Computed values

Q: What does PBEsol ΔSCF on r2SCAN+rVV10 geometries give for a surface Mo atom (bonded to H and 10 Mo, and to C of the adsorbate; level with the adsorbate-free surface's top heavy atom) beside the adsorbed product of the step Et* → CH2=CH2* + H* (earlier: Et is adsorbed alone) on bare Mo(110) (coverage 0.89 per nm²) (remark: the product may have lower forms)?
A: The core-level Mo 3d5/2 binding energy (from the Fermi level, calibrated to one measured line) is 227.72 eV and the core-level Mo 3d5/2 binding-energy shift (relative to the substrate's own line) is -0.18 eV.

Task: estimate the r2SCAN ΔSCF on HSE06 geometries result for an O atom (bonded to 4 In at 2.12 to 2.22 Å; 7.4 Å into the bixbyite In2O3 from the interface) in a stack of amorphous Al<sub>2</sub>O<sub>3</sub> layer on a bixbyite-structured In<sub>2</sub>O<sub>3</sub>(001) substrate (remark: atoms' shifts narrowly missed their lab check; one small model of the interface).
Answer: core-level O 1s binding-energy shift (relative to the mean line inside the bixbyite In2O3) 0.04 eV

Q: What does r²SCAN give for O in an interstitial position (O<sub>i</sub>) in 4H-silicon carbide (4H polytype, charge -2, atom: Si with 1 O at 1.77 Å and 4 C at 1.95 to 1.98 Å, 1.8 Å from the defect)?
A: The Bader charge of Si (ground state) is 2.77 e and the change in the Bader charge of Si (from the perfect crystal) is 0.04 e.

Q: What does rev-vdW-DF2//r2SCAN+rVV10 give for the etch step O2(g) → O (on 1 Ir) + O (on 3 Ir) (O2 breaking its O-O bond) on clean Ir(111) (cell area 1.02 nm²) (remark: not checked against measurements)?
A: The adsorption energy before reaction (negative if bound) is -1.43 eV.

Task: estimate the LAK result for a stack of orthorhombic Hf0.5Zr0.5O2 between W(001) electrodes with 6.0 more O per nm² (interface no. 2) (remark: one small model of the interface; the same calculation in HSE06 failed its lab check).
Answer: electron barrier from the Fermi level to the oxide's CBM 1.74 eV

Task: estimate the GGA-PBEsol result for interstitial B in rock-salt TiN in Fm-3m (in the lowest form on its migration path) (remark: a rival form or path lies close; not checked against measurements).
Answer: relaxation volume 8.4 Å³

Q: What does r2SCAN with spin–orbit coupling give for L11 PtCu in R-3m (remark: not checked against measurements)?
A: The product ρλ of resistivity and mean free path (constant mean free path, along a) is 7.19 ×10⁻¹⁶ Ω m², the product ρλ of resistivity and mean free path (constant mean free path, along c) is 17.4 ×10⁻¹⁶ Ω m² and the product ρλ of resistivity and mean free path (constant mean free path, averaged over directions) is 8.94 ×10⁻¹⁶ Ω m².

Task: estimate the PBE0-D3(BJ)//ωB97X-D3(BJ) result for the gas-phase reaction Ga(C<sub>2</sub>H<sub>5</sub>)<sub>3</sub> + HCl → Ga(C<sub>2</sub>H<sub>5</sub>)<sub>2</sub>Cl + C<sub>2</sub>H<sub>6</sub>.
Answer: reaction enthalpy at 298 K -160.9 kJ/mol

Task: estimate the r2SCAN+rVV10 result for a polar o-phase (Pca21) Hf<sub>0.5</sub>Zr<sub>0.5</sub>O<sub>2</sub> (110) film with 8 layers of metal ions and vacuum on both sides (P along c, Hf and Zr ordered on alternate planes, F substituted for 2 O per 37 Å² on each face, 2 F per O removed) (remark: not checked against measurements).
Answer: mean bond length of F bound to 1 cation (at the surface) 1.89 Å, mean Bader charge of F bound to 1 cation (at the surface) -0.66 e, mean bond length of F bound to 2 cations (at the surface) 2.15 Å, mean Bader charge of F bound to 2 cations (at the surface) -0.76 e, mean bond length of F bound to 3 cations (at the surface) 2.26 Å and mean Bader charge of F bound to 3 cations (at the surface) -0.78 e

Task: estimate the r2SCAN-D4//ωB97X-D3(BJ) result for the gas-phase ion-pair formation e⁻ + RhCp(NMe3) → Rh(NMe3)⁺ + Cp⁻ + e⁻ (remark: not checked against measurements; a ground state's spin is unsure).
Answer: thermochemical threshold energy at 0 K 7.52 eV

Task: estimate the ωB97M-V/SMD//B3LYP-D4 result for the second transition state in the aqueous cleavage of the Si-N bond of SiF3-NHSiH3 (a cluster model of silicon nitride) by water (helped by NH4⁺) (3 further explicit waters, etchant at 1 mol/L, associative path; at this point: H transfer).
Answer: Si-N Wiberg bond order (bond to the leaving group) 0.74, intrinsic atomic orbital charge on the central Si 1.97 e and intrinsic atomic orbital charge on the leaving N -1.18 e

Task: estimate the r2SCAN with HSE06 band edges result for an As-on-Al substitution (As<sub>Al</sub>) in ordered In<sub>0.125</sub>Al<sub>0.875</sub>N in No. 8 (ordered alloy, Wyckoff position 2a, neighbors: 4 N, mean distance 1.91 Å, element-referenced chemical potentials As: -0.78 eV, Al: -3.06 eV) (remark: an unsure finite-size correction; not checked against measurements).
Answer: formation energy with Fermi level at valence band top (charge -3) 17.51 eV